We ran r2SCAN on HSE06 geometries on Mn on Ga's site in β-Ga2O3 (C2/m) (charge -1, spin 5/2, on the Ga site with 6 O at a mean 2.00 Å, about Cs symmetry, nucleus: Ga with 4 O at 1.84 Å, 3.49 Å from the atom with the most spin, mean of 2 alike) and found that its ⁶⁹Ga quadrupole coupling constant is -15.2 MHz and its net spin within the atom's Voronoi cell is 0.003 electrons.
We ran PBEsol on HSE06 geometries on substitutional ruthenium on the gallium site in GaN (charge +2, spin 1/2, about Cs symmetry, nucleus: Ga with 4 N at 1.92 to 2.03 Å, 3.2 Å from the atom with the most spin, mean of 2 alike) and found that its ⁶⁹Ga quadrupole coupling constant is 26.2 MHz and its net spin within the atom's Voronoi cell is 0.004 electrons.